First-principles data

Crystal; Space group; Functional; Result; experimental value
Tm₃GaO₆; Cmc2₁, no. 36; r2SCAN shifted to the HSE06 gap; "refractive index extrapolated to infinite wavelength 1.90; optical dielectric constant 3.62; refractive index n (λ = 589 nm) 1.93; long-wavelength refractive-index anisotropy 0.034; birefringence Δn at 589 nm 0.036; Abbe number V_d 50"; -
celestine (SrSO4); Pnma; r2SCAN shifted to the HSE06 gap; "refractive index extrapolated to infinite wavelength 1.65; optical dielectric constant 2.73; refractive index n (λ = 589 nm) 1.66; long-wavelength refractive-index anisotropy 0.020; birefringence Δn at 589 nm 0.020; Abbe number V_d 84"; refractive index 1.622 (celestine), size of the birefringence 0.009 (celestite, single crystal, at 589 nm)
KBaVO₄; Pnma, no. 62; r2SCAN shifted to the HSE06 gap; "refractive index extrapolated to infinite wavelength 1.84; optical dielectric constant 3.39; refractive index n (λ = 589 nm) 1.88; long-wavelength refractive-index anisotropy 0.005; birefringence Δn at 589 nm 0.004; Abbe number V_d 34"; -
TlAgTiBr₆; P312, no. 149; r2SCAN+rVV10 shifted to the HSE06 gap; "refractive index extrapolated to infinite wavelength 2.30; optical dielectric constant 5.29; refractive index n (λ = 589 nm) 2.46; long-wavelength refractive-index anisotropy 0.057; birefringence Δn at 589 nm 0.110; energy at which direct absorption first reaches 1 per micrometre 1.85 eV"; -
K2ZrI4Cl2; C2/m; r2SCAN+rVV10 shifted to the HSE06 gap; "refractive index extrapolated to infinite wavelength 2.04; optical dielectric constant 4.16; refractive index n (λ = 589 nm) 2.18; long-wavelength refractive-index anisotropy 0.147; birefringence Δn at 589 nm 0.238; energy at which direct absorption first reaches 1 per micrometre 2.90 eV"; -
MgCuP; Pnma, no. 62; r2SCAN shifted to the HSE06 gap; "refractive index extrapolated to infinite wavelength 3.54; optical dielectric constant 12.6; refractive index n (λ = 589 nm) 4.26; long-wavelength refractive-index anisotropy 0.084; birefringence Δn at 589 nm 0.429; energy at which direct absorption first reaches 1 per micrometre 1.61 eV"; -
Na₂PuO₂Cl₄; C2/m, no. 12; r2SCAN shifted to the HSE06 gap; "refractive index extrapolated to infinite wavelength 1.75; optical dielectric constant 3.07; refractive index n (λ = 589 nm) 1.80; long-wavelength refractive-index anisotropy 0.068; birefringence Δn at 589 nm 0.057; Abbe number V_d 16"; -
Li₅CuSe₃; C2/c, no. 15; r2SCAN shifted to the HSE06 gap; "refractive index extrapolated to infinite wavelength 2.18; optical dielectric constant 4.76; refractive index n (λ = 589 nm) 2.29; long-wavelength refractive-index anisotropy 0.045; birefringence Δn at 589 nm 0.081; Abbe number V_d 13"; -